First-principles data

DFT-HSE06 gives the bismuth–bismuth complex (Bi_{Ge}–Bi_{Ge}) in diamond-cubic Ge [Fd3̄m, no. 227] (ground-state configuration in each charge state) (remark: the pair may not be bound) an Ω_rel for q = +2 with EF at the valence-band maximum of 34.9 Å^3, a relaxation volume at charge +2, Fermi level at the bottom of the conduction band of 51.1 Å^3, a change in formation energy per unit tensile biaxial strain in the (001) plane for charge state +2 with the Fermi level at the valence band maximum of -205 meV/%, a rate of change of the formation energy with uniaxial-stress tensile strain along [110], q = +2, Fermi energy at the valence band edge, lowest value over orientations of -106 meV/% and a max. dE_f/dε over orientations (uniaxial stress ∥ [110], tensile ε > 0, q = +2, EF = E_VBM) of -94 meV/%.
DD-r2SCAN gives the magnesium–silicon complex (Mg_{Al}–Si_{Al}) in theta-Al₂O₃ (ground-state configuration in each charge state) (remark: the pair may not be bound; not checked against measurements) an Ω_rel for q = -2 with EF at the valence-band maximum of 9.3 Å^3, a relaxation volume at charge -2, Fermi level at the bottom of the conduction band of -5.1 Å^3, a change in formation energy per unit tensile biaxial strain in the (001) plane for charge state -2 with the Fermi level at the valence band maximum of -98 meV/% and a dE^f/dε under [100] uniaxial tension, charge state -2, EF = EV of -80 meV/%.
DFT-HSE06 predicts that S on O's site next to interstitial Cu in α-quartz SiO2 [P3221] (in its lowest form at each charge) (remark: not checked against measurements) has an Ω_rel for q = +1 with EF at the valence-band maximum of 29.0 Å^3, a relaxation volume at charge +1, Fermi level at the bottom of the conduction band of 45.8 Å^3, a change in formation energy per unit tensile biaxial strain in the (001) plane for charge state +1 with the Fermi level at the valence band maximum of -113 meV/%, a rate of change of the formation energy with uniaxial-stress tensile strain along [100], q = +1, Fermi energy at the valence band edge, lowest value over orientations of -58 meV/% and a max. dE_f/dε over orientations (uniaxial stress ∥ [100], tensile ε > 0, q = +1, EF = E_VBM) of -49 meV/%.
DFT-r2SCAN gives the boron–gallium complex (B_{Ga}–Ga_{As}) in zinc-blende GaAs [F4̄3m, no. 216] (ground-state configuration in each charge state) (remark: the spin is unsure) a V_rel (q = 0) of -15.3 Å^3, a min. slope of formation energy vs. (001) biaxial tensile strain across orientational variants of the defect, charge 0 of 35 meV/%, a largest (most positive or least negative) strain derivative of the formation energy among defect orientations, (001) biaxial tension, q = 0 of 102 meV/%, a strain sensitivity of the defect formation energy under [110] uniaxial tensile stress, signed minimum over orientations (q = 0) of 8 meV/% and a strain sensitivity of the defect formation energy under [110] uniaxial tensile stress, signed maximum over orientations (q = 0) of 87 meV/%.